Ru2Co in P-62m / LDA / energy of formation: 0.1 eV/atom
BaSr2Ga3 in P-1 / SOGGA11 / energy of formation: -0.5 eV/atom